- (La, W) co-doped anatase TiO2 (2 La_Ti + 1 W_Ti in 8 f.u.), energetically preferred among sampled configurations, mechanically free, P1 structure, axes a ≤ b of the anatase parent cell: PBEsol on r2SCAN+rVV10 geometries (remark: not checked against measurements; the anatase cell is probably only metastable; the anatase cell is partly reconstructed) mean Born effective charge Z*_aa of Ti 5.81 e, avg. Ti Born effective charge (BEC, bb component) 5.58 e, Born effective charge along c averaged over all Ti ions 4.51 e, mean Born effective charge Z*_aa of La 4.43 e, avg. La Born effective charge (BEC, bb component) 4.97 e, Born effective charge along c averaged over all La ions 4.88 e
- Cl-for-Ni substitution at the (011) twin interface in MnP-type NiSi, area per solute atom of 0.66 nm²: RPBE (remark: not checked against measurements; a lower, rearranged form isn't counted) Rice-Wang change in work of separation per solute atom, solute at its most stable site on either fracture surface (negative if embrittling) -4.77 eV
- AlRu (Pm-3m), gallium on the ruthenium site (GaRu): r2SCAN + defect scattering theory (remark: not checked against measurements) specific residual resistivity (dilute limit) 6.14 μΩ cm per at.%
- cristobalite-like GeSe2 (I-42d), vanadium on the germanium site: hybrid DFT (HSE06) shortest V–Se bond length, q = +1 2.27 Å, magnitude of the V displacement from its lattice site for defect charge +1 0.02 Å, shortest V–Se bond length, q = 0 2.32 Å, magnitude of the V displacement from its lattice site for defect charge 0 0.01 Å, shortest V–Se bond length, q = -1 2.41 Å, magnitude of the V displacement from its lattice site for defect charge -1 0.01 Å
- clean (0001) surface of ruthenium, reaction HfCp(NMe2)3 → C11H22HfN3* + H* (by C-H scission; HfCp(NMe2)3 = (cyclopentadienyl)tris(dimethylamido)hafnium) at a full inhibitor layer of hexafluoroacetylacetone (enol) (bound by Hhfac → C5HO2F6* + ½ H2; 2.5 per nm²), surface cell area 1.57 nm²: optB88-vdW//r2SCAN+rVV10 (remark: not checked against measurements; an unconfirmed saddle; the inhibitors move aside, over an unknown barrier) saddle-point energy relative to the isolated reactants -0.34 eV, activation barrier from the adsorbed state 0.71 eV, shift of the transition-state energy by the inhibitor, inhibited less uninhibited surface, each at its best site 1.84 eV
- amorphous In-Ga-Zn oxide (In:Ga:Zn = 4:1:1), random O atom, defect-free: r2SCAN with a full core hole (remark: such values missed their lab check; a learned potential made the glass) 3-site average of the K-shell photoabsorption threshold E_th of O in 3-fold In coordination (0.25 Mb crossing, 1 eV smearing, calibrated to the experimental ZnO peak position) 531.23 eV, O K-edge absorption onset averaged over the 8 sites bonded to 3 In and 1 Zn (0.25 Mb threshold, 1 eV broadening, calibrated to the measured ZnO peak) 531.75 eV, 3-site average of the K-shell photoabsorption threshold E_th of O in 4-fold In coordination (0.25 Mb crossing, 1 eV smearing, calibrated to the experimental ZnO peak position) 531.33 eV, centroid of the O K-edge X-ray absorption spectrum between 528 and 548 eV, broadened by 1 eV, aligned to the experimental peak of ZnO and averaged over 32 sites 538.36 eV, lowest O K-edge XAS centroid among 32 sites (528–548 eV window, 1 eV broadening, aligned to the experimental peak of ZnO) 537.75 eV, O K-edge absorption centroid (528–548 eV, 1 eV broadening, calibrated to the measured ZnO peak, maximum over 32 sites) 539.00 eV
- WC (P-6m2), nickel interstitial migration: DFT (r2SCAN) q_Bader(Ni) at the transition state -0.23 e, local magnetic moment on Ni in the transition state 0.56 μ_B, transition-state relaxation volume 13.1 Å^3, minimum Ni-C distance at the transition state 1.94 Å, minimum Ni-W distance at the transition state 2.27 Å
- phosphosilicate glass with one P to eight Si (modelled as Si32P4O74), reaction P=O + NH3 → P(NH2)-OH of one molecule with one P=O bond, at one 1.45 Å bond picked for a low transition state, with the attacked P bonded to 4 O, and the double bond's O to 1 P, before the molecule comes: r2SCAN+rVV10 (remark: the glass is a bond-switching model) Bader atomic charge Q of the attacked phosphorus centre 3.76 e, Bader charge on the O atom of the double bond -1.46 e
- gaseous Bi(NEt2)3: PBE0-D3(BJ) shortest Bi–N bond distance between the central atom and a ligand 2.141 Å, largest Bi-N separation between central Bi and a ligand N 2.153 Å, IAO net atomic charge on the central bismuth atom 1.07 e, atoms-in-molecules (AIM) charge of the central Bi atom 1.46 e
- otherwise uncovered silicon (001) surface with 2×1 periodicity, reaction H* + H* → H2(g) (recombinative desorption) at the two atoms of one dimer (Ge-H and Ge-H), 2.36 nm² supercell: transition-state theory on RPBE//r2SCAN+rVV10 (remark: r2SCAN+rVV10 missed its lab check on barriers; a higher saddle may lie on the way; other bonds change too; the surface rearranged as it relaxed) base-10 logarithm of the barrier-crossing rate constant in s⁻¹ at 400 °C 0.6, base-10 logarithm of the barrier-crossing rate constant in s⁻¹ at 600 °C 3.6, base-10 logarithm of the barrier-crossing rate constant in s⁻¹ at 800 °C 5.5, base-10 logarithm of the barrier-crossing rate constant in s⁻¹ at 1000 °C 6.8
- Sc:HfO2 in the antipolar Pbca phase, 12.5 cation% Sc, with compensating V_O on 3.12% of O sites, relaxed lattice parameters and positions (zero stress), one Hf28Sc4O62 SQS, no configurational averaging: r2SCAN+rVV10 (remark: not checked against measurements) theoretical electronic band gap (counting any defect levels) 4.24 eV
- β-Si3N4(0001) slab capped with 6.0 OH/nm² and 6.0 NH/nm², etch step (*N)2(*NH)SiF + HF(g) + HF(g) → (*N)(*NH)SiF2 + *NH + HF(g) (HF breaking the Si-N back bond (to *N), with a second HF as the proton's relay), cell area 1.50 nm²: HSE06-D3(BJ)//r2SCAN+rVV10 with a CCSD(T) cluster correction (remark: not checked against measurements; a better way to the gas may need less; the surface is metastable, as it has a lower form) desorption energy of the gas-phase product 0.22 eV
- initially bare Al(111), after adsorbing 7.3 Cl per nm², reaction 1/2 Cl2(g) → Cl(surface), 0.83 nm² cell: r2SCAN+rVV10 (remark: this method missed its lab check; a rebuilt layer, which a real surface needn't reach) ΔE_r averaged over coverage from 0 to this value -2.35 eV, average reaction energy from 4.8 per nm² to this coverage -2.51 eV
- a free-standing (001) film of 6 cation layers cut from tetragonal (P42/nmc) Hf0.5Zr0.5O2, indexed on a 3.6 × 3.6 × 5.2 Å cell, Hf and Zr in alternate planes, with 2 HCl taken up on each face per 26 Å² cell: LDA on r2SCAN+rVV10 geometries (remark: not checked against measurements; sensitive to the arrangement of H) unsigned vacuum potential jump ΔV_vac between opposite faces 0.00 eV
- cubic LaH2: RPBE + Boltzmann transport with electron-phonon scattering (remark: the same calculation in r2SCAN missed its lab check) ρ_ph(295 K) 19.5 uOhm cm, EMFP at 295 K (ρλ product / phonon-limited resistivity) 9.00 nm
- gas-phase dissociative electron attachment e⁻ + Ir(allyl) → Ir⁻ + allyl: B2GP-PLYP-D3(BJ)//ωB97X-D3(BJ) (remark: not checked against measurements; includes a large, rough spin-orbit shift) thermodynamic threshold (T = 0 K) 1.86 eV
- wurtzite AlN containing 4.17 at.% lutetium relative to total cations, relaxed lattice parameters and positions (zero stress), one Al46Lu2N48 SQS, no configurational averaging: hybrid DFT (HSE06) (remark: the same calculation in r2SCAN+rVV10 missed its lab check) thickness-extensional coupling factor squared, k_t² 8.0 %
- amorphous In-Ga oxide (In:Ga = 3:1), O atom (neighbours In at 2.04 Å (which has 5 O), In at 2.11 Å (6 O), In at 2.12 Å (6 O); 2.55 Å from the defect) at an O vacancy holding one H (charge -1; as H on metal; the missing O was bonded to 1 In and 2 Ga; nearest metals Ga at 1.7 Å, Ga at 1.9 Å, In at 2.0 Å, In at 3.2 Å and Ga at 3.2 Å): DFT (r2SCAN) (remark: such values missed their lab check; a learned potential made the glass; it may ionize in a larger cell; metals trap two of the electrons, and in HSE06 such forms are almost never as stable as charge +1) nuclear quadrupole coupling constant C_Q of ¹⁷O 2.88 MHz, electric field gradient asymmetry parameter 0.38
- gas-phase reaction Al(CH3)3 + SiH3OH → Al(OSiH3)(CH3)2 + CH4, second reactant: a molecular model of a lone silanol, in its smallest model; surface modeled: silica: transition-state theory with Eckart tunneling on CCSD(T)//ωB97X-D3(BJ) (remark: not checked against measurements; overstated, as the saddle lies below the reactants) log₁₀ of the second-order rate constant (cm³ molecule⁻¹ s⁻¹) in the infinite-pressure limit at 100 °C -11.9, log₁₀ of the second-order rate constant (cm³ molecule⁻¹ s⁻¹) in the infinite-pressure limit at 200 °C -12.4, log₁₀ of the second-order rate constant (cm³ molecule⁻¹ s⁻¹) in the infinite-pressure limit at 300 °C -12.7, log₁₀ of the second-order rate constant (cm³ molecule⁻¹ s⁻¹) in the infinite-pressure limit at 400 °C -12.9
- monoclinic HfO2 (P21/c), silver on the hafnium site (AgHf), using elemental reference phases for the atomic chemical potentials: hybrid DFT (HSE06) (remark: a hybrid suits this metal reservoir poorly; not checked against measurements) E_form (E_F at midgap) 11.41 eV, stable charge state q at midgap E_F -2 e, energy of formation for net charge +1 with the electron chemical potential at the VBM 13.54 eV, energy of formation for net charge 0 with the electron chemical potential at the VBM 14.18 eV, energy of formation for net charge -1 with the electron chemical potential at the VBM 15.01 eV, energy of formation for net charge -2 with the electron chemical potential at the VBM 17.09 eV
- bixbyite In2O3 (Ia-3), Ga on In's site, S6-symmetric In site, neutral, 1e20 defects/cm³: r2SCAN + T-matrix and Boltzmann transport (remark: this method missed its lab check) lattice thermal conductivity at 300 K with defect scattering from the mass difference only 13.2 W/(m·K), LTC at 300 K with the defect modelled solely by changes in interatomic force constants 13.2 W/(m·K)
- gas-phase ion-pair formation e⁻ + SbH2(SMe) → SbH2⁺ + SMe⁻ + e⁻: PBE0-D3(BJ)//ωB97X-D3(BJ) (remark: not checked against measurements) thermodynamic threshold (T = 0 K) 9.39 eV
- NbC (Fm-3m), (111)-oriented surface, 15.5 Å slab, relaxed (1×1) cell, cleaved between planes 1.29 Å apart, C- and Nb-terminated faces, topmost Nb atom of the Nb-terminated face: DFT (r2SCAN) outward relaxation relative to the bulk-terminated position -0.11 Å, in-plane displacement from the bulk position 0.00 Å, q_Bader 1.01 e, shortest niobium-carbon distance 2.132 Å
- orthorhombic (Pca2_1) Hf0.5Zr0.5O2(111) ferroelectric capacitor with Ru(0001) electrodes at zero bias, 6 cation planes thick, ordered alloy, hcp Ru strained to fit the film, abrupt single-domain model, polarization counted from cubic fluorite, with 1/2 H added for each outermost cation at its top interface, at the bottom electrode: PBEsol with a finer k-mesh on r2SCAN+rVV10 geometries (remark: the same calculation in r2SCAN+rVV10 missed its lab check; includes any change in the interface's bonding) change in electron Schottky barrier height on polarization reversal (P away from minus toward the electrode) -0.16 eV
- gaseous CoCp, name: (cyclopentadienyl)cobalt: r2SCAN-D4//ωB97X-D3(BJ) ionization energy without geometry relaxation 6.69 eV, adiabatic ionization potential 6.72 eV
- Zn-substituted polar orthorhombic HfO2 with Zn on 9.38% of cation sites and 4.69% of the O sites vacant to compensate it, fully relaxed, one Hf29Zn3O61 special quasirandom structure (SQS), single-domain, x_1 along the long axis and x_3 along P, with P referenced to fluorite: DFT-PBEsol (remark: not checked against measurements) elastic stiffness C11 330 GPa, elastic stiffness C22 353 GPa, elastic stiffness C33 354 GPa, elastic stiffness C23 123 GPa, elastic stiffness C13 110 GPa, elastic stiffness C12 135 GPa
- first intermediate in the aqueous cleavage of the Si-N bond of Si(OH)2-NH in the ring Si(OH)2NH(SiH2NH)2 (a cluster model of silicon nitride) by water (helped by H3PO4), 3 further explicit waters, etchant at 1 mol/L, associative path; at this point: adduct: ωB97M-V/SMD//B3LYP-D4 Si-N Wiberg bond order (bond to the leaving group) 0.75, IAO net charge q(Si) of the central atom 1.80 e, IAO partial charge of the leaving nitrogen atom -1.20 e
- one extra Zn atom in carbon-doped silicon oxide (SiCOH) with a 1:3 methyl-to-Si ratio, net charge 0, mean of the cells: DD-PBE0 on r2SCAN geometries (remark: not checked against measurements; the glass is a bond-switching model) E_m for migration 10 Å away from the lowest-energy site 0.74 eV
- W at the fcc Cu Σ9 (221)[1-10] symmetric tilt GB, one solute per 0.77 nm² of GB, occupying the most loosely packed Cu site: DFT (r2SCAN) (remark: this method missed its lab check) energy of the segregated solute minus that of the solute on a substitutional site in bulk Cu -0.12 eV
- amorphous InGaZnO4 of low density (5.53 g/cm³), H atom (neighbours Ga at 1.65 Å (which has 3 O), Zn at 1.75 Å (3 O); nearest O at 2.69 and 2.75 Å; H at 2.27 Å) at an O vacancy holding two H (charge +1; as two H on metals; the missing O was bonded to 2 In, 1 Ga and 1 Zn; nearest metals Ga at 1.7 Å, Zn at 2.0 Å, In at 2.6 Å, In at 2.9 Å and Ga at 3.1 Å): HSE06 on r2SCAN geometries (remark: a learned potential made the glass; the structure isn't a minimum in HSE06; this form is never the stable one in HSE06) spin-up minus spin-down s-electron count in the atomic PAW sphere 0.009 electrons
- clean (110) surface of molybdenum, reaction Hf(NMe2)4 → C8H23HfN4* + H* (by C-H scission; Hf(NMe2)4 = tetrakis(dimethylamido)hafnium) at a full inhibitor layer of acetylacetone (enol) (bound by Hacac → C5H7O2* + ½ H2; 3.3 per nm²), less one molecule per cell,, surface cell area 1.54 nm²: rev-vdW-DF2//r2SCAN+rVV10 (remark: not checked against measurements) energy change of reaction from isolated reactants to adsorbed products -0.52 eV
- a free-standing (110) film of 2 cation layers cut from tetragonal (P42/nmc) ZrO2, indexed on a 3.6 × 3.6 × 5.2 Å cell, bare, held to its symmetry: PBEsol on r2SCAN+rVV10 geometries (remark: not checked against measurements; keeps its phase only while its symmetry is held) specific surface energy (mean of both faces) 2.55 J m⁻², energy with respect to the bulk monoclinic (P21/c) phase 2184.5 meV per cation, unsigned vacuum potential jump ΔV_vac between opposite faces 0.00 eV